Computed values

Within DFT-r2SCAN, RuO2 (ruthenium dioxide) [Pbcn] is found to have a ⟨V_Bader⟩(Ru) of 10.6 Å³ and a ⟨V_Bader⟩(O) of 10.2 Å³.

GdTa6Cl18 [R-3] was studied in r2SCAN+rVV10, where its ⟨V_Bader⟩(Gd) equals 16.3 Å³, its ⟨V_Bader⟩(Ta) equals 13.6 Å³ and its ⟨V_Bader⟩(Cl) equals 27.4 Å³.

Within DFT-r2SCAN, YGaSn2 [P4/mmm] is found to have a ⟨V_Bader⟩(Y) of 16.6 Å³, a ⟨V_Bader⟩(Ga) of 22.7 Å³ and a ⟨V_Bader⟩(Sn) of 27.9 Å³.

MnPd12In3 [P4/mmm] was studied in DFT-r2SCAN, where its ⟨V_Bader⟩(Mn) equals 10.9 Å³, its ⟨V_Bader⟩(Pd) equals 16.4 Å³ and its ⟨V_Bader⟩(In) equals 14.5 Å³.

LaSe2 (lanthanum diselenide) [P4/nmm] was studied in r2SCAN+rVV10, where its ⟨V_Bader⟩(La) equals 20.6 Å³ and its ⟨V_Bader⟩(Se) equals 28.0 Å³.

Within DFT-r2SCAN, Cs3Rb3ZnF8 [R-3m] is found to have a ⟨V_Bader⟩(Cs) of 34.2 Å³, a ⟨V_Bader⟩(Rb) of 26.0 Å³, a ⟨V_Bader⟩(Zn) of 9.2 Å³ and a ⟨V_Bader⟩(F) of 16.7 Å³.

K2Zn3AlF12 [R-3m] was studied in DFT-r2SCAN, where its ⟨V_Bader⟩(K) equals 23.2 Å³, its ⟨V_Bader⟩(Zn) equals 7.9 Å³, its ⟨V_Bader⟩(Al) equals 3.0 Å³ and its ⟨V_Bader⟩(F) equals 14.8 Å³.

Sr3Au4Al2 [C2/m] was studied in DFT-r2SCAN, where its ⟨V_Bader⟩(Sr) equals 19.4 Å³, its ⟨V_Bader⟩(Au) equals 35.5 Å³ and its ⟨V_Bader⟩(Al) equals 12.2 Å³.

Within DFT-r2SCAN, NbSi [P2_13] is found to have a ⟨V_Bader⟩(Nb) of 14.7 Å³ and a ⟨V_Bader⟩(Si) of 17.3 Å³.

Mg3Ni6Ga2 [Im-3m] was studied in DFT-r2SCAN, where its ⟨V_Bader⟩(Mg) equals 7.7 Å³, its ⟨V_Bader⟩(Ni) equals 15.3 Å³ and its ⟨V_Bader⟩(Ga) equals 18.6 Å³.

Fr5NbS4Cl2 [Amm2] was studied in r2SCAN+rVV10, where its ⟨V_Bader⟩(Fr) equals 43.6 Å³, its ⟨V_Bader⟩(Nb) equals 14.7 Å³, its ⟨V_Bader⟩(S) equals 39.1 Å³ and its ⟨V_Bader⟩(Cl) equals 37.5 Å³.

Within DFT-r2SCAN, Ba2LaTeO6 [C2/m] is found to have a ⟨V_Bader⟩(Ba) of 24.2 Å³, a ⟨V_Bader⟩(La) of 17.8 Å³, a ⟨V_Bader⟩(Te) of 11.3 Å³ and a ⟨V_Bader⟩(O) of 15.0 Å³.

Within r2SCAN+U, CsPbNpCl6 [Imma] is found to have a ⟨V_Bader⟩(Cs) of 44.0 Å³, a ⟨V_Bader⟩(Pb) of 24.8 Å³, a ⟨V_Bader⟩(Np) of 21.2 Å³ and a ⟨V_Bader⟩(Cl) of 36.9 Å³.

WCo2RuP4 [P-6m2] was studied in DFT-r2SCAN, where its ⟨V_Bader⟩(W) equals 14.1 Å³, its ⟨V_Bader⟩(Co) equals 9.5 Å³, its ⟨V_Bader⟩(Ru) equals 14.2 Å³ and its ⟨V_Bader⟩(P) equals 14.1 Å³.

Within DFT-r2SCAN, Mg2Zn7 [R-3m] is found to have a ⟨V_Bader⟩(Mg) of 7.0 Å³ and a ⟨V_Bader⟩(Zn) of 18.5 Å³.

Within DFT-r2SCAN, Sc5Co2Al4 [Pbam] is found to have a ⟨V_Bader⟩(Sc) of 11.8 Å³, a ⟨V_Bader⟩(Co) of 21.4 Å³ and a ⟨V_Bader⟩(Al) of 23.3 Å³.

Within r2SCAN+rVV10, LaAuTe [P4/nmm] is found to have a ⟨V_Bader⟩(La) of 21.4 Å³, a ⟨V_Bader⟩(Au) of 26.4 Å³ and a ⟨V_Bader⟩(Te) of 38.5 Å³.

Within DFT-r2SCAN, Cu2Zn6Al [C2/m] is found to have a ⟨V_Bader⟩(Cu) of 14.9 Å³, a ⟨V_Bader⟩(Zn) of 14.1 Å³ and a ⟨V_Bader⟩(Al) of 11.2 Å³.

Zr4NiP [P4/mcc] was studied in DFT-r2SCAN, where its ⟨V_Bader⟩(Zr) equals 18.1 Å³, its ⟨V_Bader⟩(Ni) equals 18.9 Å³ and its ⟨V_Bader⟩(P) equals 20.2 Å³.

Within r2SCAN+rVV10, RbMnThS3 [Cmcm] is found to have a ⟨V_Bader⟩(Rb) of 27.7 Å³, a ⟨V_Bader⟩(Mn) of 13.7 Å³, a ⟨V_Bader⟩(Th) of 21.3 Å³ and a ⟨V_Bader⟩(S) of 32.0 Å³.

Within r2SCAN+rVV10, C9H10NO9Tb [P-1] is found to have a ⟨V_Bader⟩(N) of 13.3 Å³, a ⟨V_Bader⟩(H) of 4.1 Å³, a ⟨V_Bader⟩(Tb) of 13.3 Å³, a ⟨V_Bader⟩(C) of 7.8 Å³ and a ⟨V_Bader⟩(O) of 16.1 Å³.

Within DFT-r2SCAN, Hf2TiNi2Pd2As4 [Pm] is found to have a ⟨V_Bader⟩(Hf) of 13.5 Å³, a ⟨V_Bader⟩(Ti) of 10.3 Å³, a ⟨V_Bader⟩(Ni) of 13.1 Å³, a ⟨V_Bader⟩(Pd) of 17.5 Å³ and a ⟨V_Bader⟩(As) of 20.3 Å³.

Within DFT-r2SCAN, BiMgO2F [P4mm] is found to have a ⟨V_Bader⟩(Bi) of 20.9 Å³, a ⟨V_Bader⟩(Mg) of 4.8 Å³, a ⟨V_Bader⟩(O) of 14.8 Å³ and a ⟨V_Bader⟩(F) of 15.8 Å³.

Within DFT-r2SCAN, Ba5HfN4F2 [Amm2] is found to have a ⟨V_Bader⟩(Ba) of 27.1 Å³, a ⟨V_Bader⟩(Hf) of 13.8 Å³, a ⟨V_Bader⟩(N) of 20.6 Å³ and a ⟨V_Bader⟩(F) of 16.2 Å³.

Within DFT-r2SCAN, La2CoCuAg [P21/m] is found to have a ⟨V_Bader⟩(La) of 26.6 Å³, a ⟨V_Bader⟩(Co) of 19.4 Å³, a ⟨V_Bader⟩(Cu) of 18.5 Å³ and a ⟨V_Bader⟩(Ag) of 27.3 Å³.

CaRhAu [Imma] was studied in DFT-r2SCAN, where its ⟨V_Bader⟩(Ca) equals 13.4 Å³, its ⟨V_Bader⟩(Rh) equals 21.1 Å³ and its ⟨V_Bader⟩(Au) equals 23.1 Å³.

Within DFT-r2SCAN, Sc3CoRh2 [P-3m1] is found to have a ⟨V_Bader⟩(Sc) of 10.3 Å³, a ⟨V_Bader⟩(Co) of 18.8 Å³ and a ⟨V_Bader⟩(Rh) of 24.0 Å³.

Within DFT-r2SCAN, Nb3V2Mo3 [Immm] is found to have a ⟨V_Bader⟩(Nb) of 15.5 Å³, a ⟨V_Bader⟩(V) of 12.6 Å³ and a ⟨V_Bader⟩(Mo) of 18.5 Å³.

Y4GaSnO [Cmcm] was studied in DFT-r2SCAN, where its ⟨V_Bader⟩(Y) equals 17.9 Å³, its ⟨V_Bader⟩(Ga) equals 39.8 Å³, its ⟨V_Bader⟩(Sn) equals 44.5 Å³ and its ⟨V_Bader⟩(O) equals 13.2 Å³.

Nb3Mo5 [Imm2] was studied in DFT-r2SCAN, where its ⟨V_Bader⟩(Nb) equals 15.0 Å³ and its ⟨V_Bader⟩(Mo) equals 17.3 Å³.

Within r2SCAN+rVV10, BiB4O6(OH)3 [P-1] is found to have a ⟨V_Bader⟩(Bi) of 18.4 Å³, a ⟨V_Bader⟩(H) of 1.6 Å³, a ⟨V_Bader⟩(B) of 1.4 Å³ and a ⟨V_Bader⟩(O) of 15.4 Å³.

C7H18Br2N4OPdS [P-1] was studied in r2SCAN+rVV10, where its ⟨V_Bader⟩(Br) equals 36.2 Å³.